First-principles data

When 1T-zirconium ditelluride is calculated with r²SCAN+rVV10, from the optical spectrum, the Drude plasma energy ħω_p is 1.67 eV.

We ran r²SCAN, from the optical spectrum on Ta2Se [C2/m] and found that its Drude plasma energy ħω_p is 2.75 eV.